DFT results

Q: What does HSE03 give for Ge1 O8 Si1 Ti2 in Imm2, orthorhombic?
A: The calculated minimum direct band gap is 2.913 eV.

Task: estimate the LAK result for Ge4 Ni3 Pt1 in P4/mmm, tetragonal (at 15 GPa).
Answer: atomic volume 13 A^3/atom

Task: estimate the GGA-PBEsol result for Ag5InAsO6 in P312 (+1.5% biaxial strain in the (0001) plane, other dimensions held).
Answer: average nearest-neighbor distance 2.068 Å, shortest In–neighbor distance in the first coordination shell 2.205 Å and distance from In to its farthest first-shell neighbor 2.205 Å

Task: estimate the PET-OMat-S (machine-learned potential) result for PbTi2SnO6 in Fm-3m.
Answer: polycrystalline P-wave velocity 6.401 km/s, speed of sound (shear waves, polycrystal) 3.526 km/s and Debye temperature (elastic) 505.1 K

Task: estimate the PBE+D3(BJ) result for 1T-PtSSe (+2.4% biaxial strain in the (0001) plane, other dimensions held).
Answer: average nearest-neighbor distance 2.476 Å, shortest Pt–neighbor distance in the first coordination shell 2.456 Å and distance from Pt to its farthest first-shell neighbor 2.518 Å

Experiment gives CdTe (cubic, F-43m) a Debye temperature of 162 K (300 K). Experiment gives CdTe (zincblende, F-43m) a Poisson's ratio of 0.41, a longitudinal speed of sound of 3.4 km/s (300 K) and a transverse speed of sound of 1.7 km/s (300 K).
Q: What does r²SCAN give for wurtzite CdTe?
A: The C33 is 69.48 GPa, the C44 is 11.53 GPa, the isotropic Poisson ratio (VRH) is 0.347, the polycrystalline P-wave velocity is 3.214 km/s, the speed of sound (shear waves, polycrystal) is 1.556 km/s and the Debye temperature (elastic) is 158.7 K.

Task: estimate the MACE-MPA-0 (machine-learned potential) result for Ir1 O6 Sr2 Ti1 in I4/m, tetragonal.
Answer: atomic volume 13 A^3/atom

Task: estimate the DFT-LDA result for C2 Si1 Sn1 in P63mc, hexagonal.
Answer: calculated bandgap energy 1.6 eV

Task: estimate the SCAN result for Pr2AuO4 in I4/mmm.
Answer: net spin moment 0.6 μ_B/atom

Q: What does PET-OMat-S (machine-learned potential) give for Hf3 Nb1 O8 in Amm2, orthorhombic (-1% uniaxial strain along [010])?
A: The energy relative to the unstrained structure is 0.778 meV atom⁻¹ and the tension-positive uniaxial stress is -2.237 GPa.

Task: estimate the GGA-PBE result for Pb1 S1 Se1 Zn1 in P4/mmm, tetragonal.
Answer: atomic volume 24 A^3/atom

Task: estimate the GGA-PBE result for Al1 B1 Sb2 in P-4m2, tetragonal (+2.4% uniaxial strain along [110]).
Answer: mean lateral strain ε_lat -0.676 %